Calculations on Bi3SbO2Se4 (space group Cm) with evGW@r2SCAN yield a computed minimum direct band gap of 1.774 eV.

Calculations on tetragonal Ag4MgP2 (space group P4_2/mnm, No. 136) with r²SCAN yield a mass per unit volume of 6.607 g/cm^3, an average distance from each atom to its closest neighbor of 2.506 Å, a unit-cell parameter a of 7.762 Å, a c of 4.319 Å and an Ag-site bond length averaged over the 9 nearest neighbours of 2.874 Å.

With PBEsol, we obtain for monoclinic Nb2SnSrO8 (space group C2/m, No. 12) a bulk modulus B0 of 47 GPa.

Calculations on cubic RuNb3 (space group Fm-3m, No. 225) with PET-OMAD-S (machine-learned potential) yield an average volume per atom of 16 Å³ per atom.

Calculations on Mg3Y6Al2In (space group Immm) (+4.5% shear strain between [010] and [001]) with PET-OMAD-S (machine-learned potential) (remark: without LO-TO splitting) yield a highest optical phonon frequency at Γ of 251 cm-1.

With PBEsol, we obtain for hexagonal Gd2O3 (-2.4% biaxial strain in the (10-10) plane) a magnetic moment of 2.8 Bohr magnetons per atom.

Calculations on tetragonal SiBr4 (space group I-42m, No. 121) with r2SCAN+D3(BJ) (remark: without LO-TO splitting) yield a highest optical phonon frequency at Γ of 470 cm-1.

Calculations on hexagonal CdCsP (space group P6_3/mmc, No. 194) with HSE06 yield a computed minimum direct band gap of 0.894 eV.

With WC, we obtain for CuAlS2 (space group P-4m2) a computed Eg of 1.4 eV. In the lab, CuAlS2 (I-42d) shows a band gap of 3.45 eV.

With rSCAN, we obtain for trigonal Cu3RbSSe (space group P3m1, No. 156) a formation energy of -0.6 eV atom⁻¹.

Calculations on trigonal TiHfOS (space group P-3m1, No. 164) with HISS yield a density of states N(E) averaged over approximately EF ± 0.2 eV of 0.458 states/eV per atom.

With PET-MAD-S 1.6 (machine-learned potential), we obtain for orthorhombic AlAg3 (space group Cmmm, No. 65) (on the lattice of Zn3Al) (remark: without LO-TO splitting) a highest optical phonon frequency at Γ of 279 cm-1.